Computed values

DFT-PBEsol predicts that AlO [Immm] (on the lattice of GaO) has a theoretical minimum direct band gap of 2.602 eV.

hybrid DFT (HSE06) predicts that Al2AsBi3In2 [No. 115] has a theoretical E_gap of 0.0 eV.

r²SCAN+rVV10 gives AlN [F-43m] (-2% uniaxial strain along [110]) a strain energy per atom of 4.619 meV atom⁻¹ and a uniaxial normal stress (compression negative) of -7.220 GPa.

DFT (r2SCAN) predicts that AuBiMg [No. 166] has an elastic Debye temperature θ_D of 142.7 K.

r²SCAN+D3(BJ) gives BaO6PtTe [No. 149] a theoretical E_gap of 2.6 eV.

AM05 predicts that Heusler LiPd2Si has a wavenumber of the lowest-lying optical phonon at the Brillouin zone centre (negative if imaginary) of 148.8 cm-1.

DFT-PBEsol predicts that SnPbGe2 [P3m1] has an elastic stiffness coefficient c33 of 87.75 GPa, an elastic stiffness coefficient c44 of 20.85 GPa, a Hill-averaged Poisson ratio of 0.283, a longitudinal wave speed c_L in a polycrystal of 3.466 km/s, a S-wave velocity of the polycrystalline material of 1.907 km/s and an elastic Debye temperature θ_D of 203.5 K.

PET-OMAD-S (machine-learned potential) predicts that CGe12Si3 [No. 156] has an elastic stiffness coefficient c44 of 38.67 GPa, a Hill-averaged Poisson ratio of 0.257, a calculated Vickers hardness (empirical relation) of 6.522 GPa, a longitudinal wave speed c_L in a polycrystal of 5.224 km/s, a S-wave velocity of the polycrystalline material of 2.989 km/s and an elastic Debye temperature θ_D of 359.6 K.